First-principles data

Calculations on Sc substituting for Hf in HfTi5C3 in C2/m (1 in 4) with PBEsol yield a DOS near E_F (about ±0.4 eV) of 0.705 states/eV per atom.
With r2SCAN+SOC, we obtain for ScRh2Pt in P4/mmm a DOS near E_F (about ±0.4 eV) of 0.808 states/eV per atom.